{"formula": "B-substituted Ga₀.₇₅Sc₀.₂₅N in the layered hexagonal phase, kept flat, with B at 4.17% cation-site occupancy", "case": "zero external stress, random alloy modelled by one Ga₃₄Sc₁₂B₂N₄₈ SQS", "xc": "DFT-r2SCAN", "remark": "the same calculation in HSE06 missed its lab check", "calculated VBM–CBM gap (counting any defect levels) [eV]": 2.0}
{"formula": "layered h-Al₀.₆₇Sc₀.₃₃N (constrained flat) doped with 4.17 cat.% Ti and with C on 4.17% of the anion sites", "case": "zero external stress, random alloy modelled by one Al₃₀Sc₁₆Ti₂C₂N₄₆ SQS", "xc": "HSE06 on r2SCAN+rVV10 geometries", "remark": "this method missed its lab check", "calculated VBM–CBM gap (counting any defect levels) [eV]": 2.2}
{"formula": "polar orthorhombic (Pca21) HfO2 with Be on 9.38% of the cation sites and compensating vacancies on 4.69% of the O sites", "case": "stress-free, one quasi-random Hf29Be3O61 cell, uniform polarization reversal with oxygen crossing the cation planes, through Pbcm", "xc": "HSE06 on r2SCAN+rVV10 geometries", "remark": "the polar phase is strongly distorted; a more distorted form of the stress-free polar phase is lower; includes an atom's hop to another site", "calculated VBM–CBM gap (at the transition state) [eV]": 5.1}
{"formula": "magnesium- and oxygen-doped cubic rocksalt Al₀.₆₇Sc₀.₃₃N (4.17% of cation sites and 4.17% of anion sites, respectively)", "case": "zero external stress, random alloy modelled by one Al₃₀Sc₁₆Mg₂N₄₆O₂ SQS", "xc": "HSE06 on r2SCAN+rVV10 geometries", "remark": "this method missed its lab check", "calculated VBM–CBM gap (counting any defect levels) [eV]": 2.6}
{"formula": "polar orthorhombic (Pca21) Hf₀.₅Zr₀.₅O₂ with Bi on 12.5% of the cation sites and compensating vacancies on 3.12% of the O sites", "case": "zero external stress, random alloy modelled by one Hf₁₄Zr₁₄Bi₄O₆₂ SQS", "xc": "HSE06 on r2SCAN+rVV10 geometries", "remark": "not checked against measurements", "calculated VBM–CBM gap (counting any defect levels) [eV]": 3.6}
{"formula": "antipolar orthorhombic (Pbca) HfO2 with Ce on 12.5% of the cation sites, with the dopants clustered on neighbouring sites", "case": "stress-free, Hf28Ce4O64 cell", "xc": "HSE06 on r2SCAN+rVV10 geometries", "remark": "not checked against measurements", "calculated VBM–CBM gap (counting any defect levels) [eV]": 4.0}
{"formula": "monoclinic (P21/c) HfO2 with Mg on 3.12% of the cation sites and compensating vacancies on 1.56% of the O sites", "case": "clamped to the polar phase's (111) plane at -2% biaxial strain, in its own lowest orientation, one quasi-random Hf31MgO63 cell", "xc": "HSE06 on r2SCAN+rVV10 geometries", "remark": "not checked against measurements; the monoclinic phase is strongly distorted", "calculated VBM–CBM gap (counting any defect levels) [eV]": 5.7}
{"formula": "Ca-Zr co-doped wurtzite AlN with 8.33% Ca and 8.33% Zr on the cation sites", "case": "zero external stress, random alloy modelled by one Al₄₀Ca₄Zr₄N₄₈ SQS", "xc": "HSE06 on r2SCAN+rVV10 geometries", "remark": "this method missed its lab check", "calculated VBM–CBM gap (counting any defect levels) [eV]": 3.5}
{"formula": "polar orthorhombic (Pca21) ZrO₂ with Ni on 6.25% of the cation sites and compensating vacancies on 3.12% of the O sites", "case": "no applied stress, Zr₃₀Ni₂O₆₂ quasirandom supercell (one configuration), homogeneous reversal via polar-spacer layer interchange", "xc": "HSE06 on r2SCAN+rVV10 geometries", "calculated VBM–CBM gap (at the transition state) [eV]": 4.4}
{"formula": "monolayer WS₂ supported by a polar CuInP₂S₆ monolayer", "case": "2×2/1×1 interface, polar sheet strained to commensurability, its P toward WS₂, Cu-side contact", "xc": "r2SCAN+rVV10", "remark": "not checked against measurements", "calculated VBM–CBM gap [eV]": 1.4}
{"formula": "w-Al₀.₆₇Sc₀.₃₃N:In with In at 4.17% of cation sites", "case": "zero external stress, random alloy modelled by one Al₃₀Sc₁₆In₂N₄₈ SQS", "xc": "HSE06 on r2SCAN+rVV10 geometries", "remark": "this method missed its lab check", "calculated VBM–CBM gap (counting any defect levels) [eV]": 4.5}
{"formula": "Hf₀.₅Zr₀.₅O₂ in the orthorhombic Pbcn structure with 6.25% Y and 6.25% Ta substitution on the cation sublattice", "case": "zero external stress, random alloy modelled by one Hf₁₄Zr₁₄Y₂Ta₂O₆₄ SQS", "xc": "HSE06 on r2SCAN+rVV10 geometries", "remark": "not checked against measurements", "calculated VBM–CBM gap (counting any defect levels) [eV]": 5.8}
{"formula": "monoclinic P21/c ZrO₂ with 12.5% cation-site Tm doping and 3.12% of O sites vacant for charge compensation", "case": "zero external stress, random alloy modelled by one Zr₂₈Tm₄O₆₂ SQS", "xc": "DFT-HSE06", "remark": "not checked against measurements; 4f levels left out", "calculated VBM–CBM gap (counting any defect levels) [eV]": 5.3}
{"formula": "cerium-doped tetragonal-phase Hf₀.₅Zr₀.₅O₂ (P42/nmc), doping level 6.25% of cation sites", "case": "epitaxially strained to the (111) plane of the polar phase at -2% biaxial strain, in its own lowest-energy orientation, single Hf₁₅Zr₁₅Ce₂O₆₄ SQS", "xc": "HSE06 on r2SCAN+rVV10 geometries", "remark": "not checked against measurements; the tetragonal cell is distorted, and is tetragonal only on average", "calculated VBM–CBM gap (counting any defect levels) [eV]": 4.0}
{"formula": "B-substituted Al₀.₆₇Sc₀.₃₃N in the layered hexagonal phase, kept flat, with B at 8.33% cation-site occupancy", "case": "epitaxially strained to the (0001) plane of the wurtzite phase at -3% biaxial strain, single Al₂₈Sc₁₆B₄N₄₈ SQS", "xc": "HSE06 on r2SCAN+rVV10 geometries", "remark": "this method missed its lab check", "calculated VBM–CBM gap (counting any defect levels) [eV]": 3.4}
{"formula": "a (110) superlattice of rutile TiO2 and GeO2", "case": "3 and 1 cation planes in turn, stress-free, space group Pmmm", "xc": "DD-PBE0 on r2SCAN+rVV10 geometries", "remark": "not checked against measurements", "calculated VBM–CBM gap [eV]": 3.0}
{"formula": "w-GaN:B with B at 8.33% of cation sites", "case": "(0001) film, equibiaxial strain +1%, one SQS realization, cell contents Ga₄₄B₄N₄₈", "xc": "r2SCAN+rVV10", "remark": "the same calculation in HSE06 missed its lab check", "calculated VBM–CBM gap (counting any defect levels) [eV]": 2.5}
{"formula": "w-Al₀.₈₃Sc₀.₁₇N:Y with Y at 16.7% of cation sites", "case": "zero external stress, random alloy modelled by one Al₃₂Sc₈Y₈N₄₈ SQS", "xc": "DFT (LDA)", "remark": "the same calculation in HSE06 missed its lab check", "calculated VBM–CBM gap (counting any defect levels) [eV]": 3.0}
{"formula": "Sr-site-substituted SrTiO₃ in the perovskite structure (6 Ba per 8 f.u.)", "case": "SQS, no configurational averaging, zero stress, space group: Cm", "xc": "DD-PBE0 on r2SCAN+rVV10 geometries", "remark": "not checked against measurements", "calculated VBM–CBM gap [eV]": 3.7}
{"formula": "antipolar orthorhombic (Pbca) Hf0.5Zr0.5O2 with Y on 3.12% of the cation sites and Ta on 3.12% of the cation sites", "case": "stress-free, one quasi-random Hf15Zr15YTaO64 cell", "xc": "DFT (LDA)", "remark": "not checked against measurements", "calculated VBM–CBM gap (counting any defect levels) [eV]": 3.7}
{"formula": "antipolar orthorhombic (Pbca) ZrO₂ where Si occupies 3.12% of the cation sites and uncompensated vacancies occupy 1.56% of the O sites", "case": "zero external stress, random alloy modelled by one Zr₃₁SiO₆₃ SQS", "xc": "DFT-r2SCAN", "remark": "not checked against measurements", "calculated VBM–CBM gap (counting any defect levels) [eV]": 2.1}
{"formula": "P42/nmc-phase ZrO₂ whose cation sites are 6.25% Gd and whose O sites are 1.56% vacant, the vacancies compensating the dopant", "case": "epitaxially strained to the (111) plane of the polar phase at -1% biaxial strain, in its own lowest-energy orientation, single Zr₃₀Gd₂O₆₃ SQS", "xc": "DFT-PBEsol", "remark": "not checked against measurements; 4f levels left out", "calculated VBM–CBM gap (counting any defect levels) [eV]": 4.0}
{"formula": "P42/nmc-phase ZrO₂ whose cation sites are 6.25% Zn and whose O sites are 3.12% vacant, the vacancies compensating the dopant", "case": "zero external stress, random alloy modelled by one Zr₃₀Zn₂O₆₂ SQS", "xc": "HSE06 on r2SCAN+rVV10 geometries", "remark": "not checked against measurements", "calculated VBM–CBM gap (counting any defect levels) [eV]": 5.5}
{"formula": "P42/nmc-phase ZrO₂ whose cation sites are 6.25% Al and whose O sites are 1.56% vacant, the vacancies compensating the dopant", "case": "epitaxially strained to the (111) plane of the polar phase at +2% biaxial strain, in its own lowest-energy orientation, single Zr₃₀Al₂O₆₃ SQS", "xc": "HSE06 on r2SCAN+rVV10 geometries", "remark": "not checked against measurements; the tetragonal cell is distorted, and is tetragonal only on average", "calculated VBM–CBM gap (counting any defect levels) [eV]": 5.4}
{"formula": "polar orthorhombic (Pca21) HfO₂ with Ba on 3.12% of the cation sites and compensating vacancies on 1.56% of the O sites", "case": "ε = 0% (biaxial), (001) film, Hf₃₁BaO₆₃ SQS supercell, uniform P reversal, spacer and polar layers trading places", "xc": "HSE06 on r2SCAN+rVV10 geometries", "calculated VBM–CBM gap (at the transition state) [eV]": 5.4}
{"formula": "polar orthorhombic (Pca21) Hf0.5Zr0.5O2 with Ba on 3.12% of the cation sites and compensating vacancies on 1.56% of the O sites", "case": "(111) film at -3% biaxial strain, one quasi-random Zr16Hf15BaO63 cell", "xc": "DFT (LDA)", "remark": "not checked against measurements", "calculated VBM–CBM gap (counting any defect levels) [eV]": 3.8}
{"formula": "P42/nmc-phase Hf₀.₇₅Zr₀.₂₅O₂ whose cation sites are 12.5% Al and whose O sites are 3.12% vacant, the vacancies compensating the dopant", "case": "zero external stress, random alloy modelled by one Hf₂₁Zr₇Al₄O₆₂ SQS", "xc": "DFT-HSE06", "remark": "not checked against measurements; the tetragonal cell is distorted, and is tetragonal only on average", "calculated VBM–CBM gap (counting any defect levels) [eV]": 5.7}
{"formula": "monoclinic (P21/c) HfO2 with La on 6.25% of the cation sites, Gd on 6.25% of the cation sites and compensating vacancies on 3.12% of the O sites", "case": "stress-free, one quasi-random Hf28La2Gd2O62 cell", "xc": "HSE06 on r2SCAN+rVV10 geometries", "remark": "not checked against measurements; 4f levels left out", "calculated VBM–CBM gap (counting any defect levels) [eV]": 5.0}
{"formula": "polar orthorhombic (Pca21) ZrO2 with La on 6.25% of the cation sites, Ce on 3.12% of the cation sites and compensating vacancies on 1.56% of the O sites", "case": "stress-free, one quasi-random Zr29La2CeO63 cell, uniform polarization reversal through the tetragonal structure", "xc": "HSE06 on r2SCAN+rVV10 geometries", "calculated VBM–CBM gap (at the transition state) [eV]": 4.0}
{"formula": "(110) 180° DW in polar Pca21-phase HfO₂", "case": "with the tetragonal pattern kept and the polar layers shifted by half a cell", "xc": "HSE06 on r2SCAN+rVV10 geometries", "remark": "not checked against measurements", "calculated VBM–CBM gap (of a single domain, on the supercell's k-mesh) [eV]": 6.1, "calculated VBM–CBM gap (with the walls, on the supercell's k-mesh) [eV]": 6.1, "valence band maximum relative to that of a single domain [eV]": 0.05, "conduction band edge energy referenced to the single-domain conduction band edge [eV]": 0.03}
{"formula": "rutile-structured TiO₂", "case": "(101) film at 25% of the full misfit strain on RhO₂, space group P21/c", "xc": "DFT-PBEsol", "remark": "not checked against measurements; its symmetry isn't settled", "calculated VBM–CBM gap [eV]": 1.9}
{"formula": "polar orthorhombic (Pca21) ZrO₂ with Ca on 3.12% of the cation sites and compensating vacancies on 1.56% of the O sites", "case": "ε = 0% (biaxial), (111) film, Zr₃₁CaO₆₃ SQS supercell, uniform P reversal, oxygen moving across the cation planes via a Pbcm structure", "xc": "HSE06 on r2SCAN+rVV10 geometries", "calculated VBM–CBM gap (at the transition state) [eV]": 4.8}